First-principles data

amorphous SiO2 with 4.1 OH per nm², reaction O-[C3H9Si]* + MoO2Br2 → O-MoO2Br* + [C3H9Si]Br at a full inhibitor layer of (dimethylamino)trimethylsilane (bound by SiMe3(NMe2) + H* → SiC3H9* + C2H7N; 2.8 per nm²), less one molecule per cell,, 1.45 nm² cell by HSE06-D3(BJ)//r2SCAN+rVV10 (remark: not checked against measurements; one patch of a glass that a learned potential made; the slab has a lower form) → transition-state energy relative to the separated reactants 1.06 eV, barrier height measured from the adsorbed state 1.78 eV, reaction energy from the separated reactants to the adsorbed products -0.37 eV, overall reaction energy, separated reactants to separated products 0.32 eV